{"formula": "Ir₂Mg₂Si", "sg": "C2/m, No. 12", "xc": "DFT-LDA", "D(E) averaged from about 0.4 eV below to about 0.4 eV above E_F [states/eV per atom]": 0.435}
{"formula": "ZnCu₆Pt", "sg": "P4/mmm, No. 123", "case": "neutral Cu-site vacancy (site 1 of 2), 32-atom supercell", "xc": "HSE", "D(E) averaged from about 0.4 eV below to about 0.4 eV above E_F [states/eV per atom]": 0.206}
{"formula": "ordered Sn₀.₁₂₅Ge₀.₇₅Si₀.₁₂₅", "sg": "Cm, No. 8", "case": "neutral Ge-site vacancy (site 10 of 12), 48-atom supercell", "xc": "DFT-LDA", "D(E) averaged from about 0.4 eV below to about 0.4 eV above E_F [states/eV per atom]": 0.137}
{"formula": "Sc4RuIr3", "sg": "I4/mmm", "case": "Hf substituting for Sc, 1 in 16", "xc": "HSE12", "D(E) averaged from about 0.4 eV below to about 0.4 eV above E_F [states/eV per atom]": 0.185}
{"formula": "Ca3Co2O6", "sg": "R-3c", "case": "Ir substituting for Co (site 1 of 2), 1 in 8", "xc": "GGA-PBEsol", "D(E) averaged from about 0.4 eV below to about 0.4 eV above E_F [states/eV per atom]": 0.435, "spin polarization near E_F [%]": -58.99, "net spin magnetic moment per cell [Bohr magnetons]": 12, "highest spin moment of any atom [Bohr magnetons]": 2.684}
{"formula": "GdOs2Si2", "sg": "I4/mmm", "case": "Ru substituting for Os, 1 in 10", "xc": "HSE", "D(E) averaged from about 0.4 eV below to about 0.4 eV above E_F [states/eV per atom]": 0.368, "spin polarization near E_F [%]": -3.07, "net spin magnetic moment per cell [Bohr magnetons]": 36.3, "highest spin moment of any atom [Bohr magnetons]": 7.149}
{"formula": "InPd₁₂Y₃", "sg": "P4/mmm, No. 123", "case": "neutral Y-site vacancy (site 1 of 2), 32-atom supercell", "xc": "r²SCAN", "D(E) averaged from about 0.4 eV below to about 0.4 eV above E_F [states/eV per atom]": 0.671}
{"formula": "In₃AuNi₂Y₃", "sg": "P31m, No. 157", "xc": "WC", "D(E) averaged from about 0.4 eV below to about 0.4 eV above E_F [states/eV per atom]": 0.637}